DFT results

Within r2SCAN, Sr4IrRu (space group P4/mmm) (remark: doubtful: the cell and its end members may not have kept one structure) is found to have a formation energy referenced to the Fm-3m phases of Sr2Ir and Sr2Ru of -3.741 meV per atom.
LiMgZrAu (space group F-43m) was studied in PET-OMAD-S+D3(BJ) (machine-learned potential), where its bulk modulus equals 101 GPa.